Computed values

Br4CrMn in No. 18 by r2SCAN+U+rVV10 → ρ 4.49 g/cc, signed distance to the hull of all other phases (positive above) 39 meV per atom
Cl10K2Ni3Tl2 in No. 12 by r2SCAN+U → ρ 3.97 g/cc, signed distance to the hull of all other phases (positive above) 9 meV per atom
B2Co5Mg3 in No. 55 by r²SCAN → ρ 5.60 g/cc, cohesive energy 4.16 eV per atom, DOS at E_F 0.379 per eV per atom
Cs2Sb3Tl in No. 194 by GGA-PBEsol → ρ 6.27 g/cc, DOS at E_F 0.36 per eV per atom
brownmillerite In2O5Sr2 by r²SCAN → ρ 5.74 g/cc, signed distance to the hull of all other phases (positive above) 47 meV per atom, cohesive energy 4.87 eV per atom
BLiS3 in No. 41 by r²SCAN → ρ 1.89 g/cc, signed distance to the hull of all other phases (positive above) 70 meV per atom, cohesive energy 4.01 eV per atom
Au4IrO4 in No. 87 by r²SCAN → ρ 8.21 g/cc, cohesive energy 3.55 eV per atom, DOS at E_F 0.143 per eV per atom
cinnabar HgTe in P3121 by r2SCAN+rVV10 → ρ 8.84 g/cc, signed distance to the hull of all other phases (positive above) 9 meV per atom, cohesive energy 1.78 eV per atom [expt.: HgTe (F-43m): cohesive energy 295 kJ/mol (heats of formation); HgTe (coloradoite, F-43m): density 8.07 g/cm³ (natural mineral)]
Si3Ta4W in No. 140 by r²SCAN → ρ 13.33 g/cc, signed distance to the hull of all other phases (positive above) 17 meV per atom, cohesive energy 7.29 eV per atom, DOS at E_F 0.60 per eV per atom
K2Au2Sn in Fdd2 by r²SCAN → ρ 6.31 g/cc, signed distance to the hull of all other phases (positive above) -27 meV per atom, cohesive energy 2.77 eV per atom
Ca3Pd2PrZn2 in No. 123 by r²SCAN → ρ 5.42 g/cc, signed distance to the hull of all other phases (positive above) 72 meV per atom, DOS at E_F 0.55 per eV per atom
Ba4Cu3O12Re in No. 166 by r²SCAN → ρ 6.91 g/cc, signed distance to the hull of all other phases (positive above) 85 meV per atom, cohesive energy 4.99 eV per atom